Calculated properties

Within PET-OMAD-S (machine-learned potential), monoclinic ordered CdS0.5Se0.5 (Cm) is found to have an energy relative to the Cm order with 44% unlike pairs of 1.412 meV/atom.
Within DFT-PBEsol, GaAl2N3 (Cm) (Cm order with 39% unlike pairs) is found to have an energy relative to the Cm order with 44% unlike pairs of -0.790 meV/atom.